Calculations on TiNbSe4 (P2/m, No. 10) (+2% biaxial strain in the (001) plane) with optB88-vdW yield a lowest zone-center optical phonon frequency (negative if imaginary) of 88.66 cm^-1.
Calculations on Mg2Zn2S3Se (P3m1, No. 156) (-1% uniaxial strain along [11-20]) with PBEsol yield a lowest zone-center optical phonon frequency (negative if imaginary) of 38.94 cm^-1, a direction-averaged optical dielectric constant of 5.321 and a static refractive index n(0) averaged over directions of 2.307.
Calculations on TiNbAl4 (F-43m, No. 216) (on the lattice of LuNbAl4) with MACE-MPA-0 (machine-learned potential) yield a lowest zone-center optical phonon frequency (negative if imaginary) of 78.95 cm^-1.
Calculations on Ta4InC2P (P-6m2, No. 187) with MACE-MPA-0 (machine-learned potential) yield a lowest zone-center optical phonon frequency (negative if imaginary) of 58.31 cm^-1.
Calculations on La2ScInO6 (R-3, No. 148) with HSE06 yield a lowest zone-center optical phonon frequency (negative if imaginary) of -76.46 cm^-1.
With PBEsol, we obtain for YAuSn (P63mc, No. 186) a lowest zone-center optical phonon frequency (negative if imaginary) of 65.68 cm^-1.
Calculations on MgZrIrNi (F-43m, No. 216) with HISS yield a lowest zone-center optical phonon frequency (negative if imaginary) of 141.1 cm^-1.
With r2SCAN+D3(BJ), we obtain for InBiSb2Se2Te4 (Pm, No. 6) a lowest zone-center optical phonon frequency (negative if imaginary) of 35.85 cm^-1.
With SevenNet-l3i5 (machine-learned potential), we obtain for Fe2C (I4/mcm, No. 140) (on the lattice of Fe2B) a lowest zone-center optical phonon frequency (negative if imaginary) of -503.4 cm^-1.
Calculations on Rb2TlKH4 (Cmmm, No. 65) (on the lattice of CsRb2KH4) with PET-OMAD-S (machine-learned potential) yield a lowest zone-center optical phonon frequency (negative if imaginary) of -178.2 cm^-1.
Calculations on TaAlCu4 (F-43m) with r2SCAN yield a lowest zone-center optical phonon frequency (negative if imaginary) of 70.59 cm^-1.
With PET-OMAD-S (machine-learned potential), we obtain for ordered Sn0.4Si0.1Ge0.5 (R3m, No. 160) (at 1 GPa) a lowest zone-center optical phonon frequency (negative if imaginary) of 28.26 cm^-1.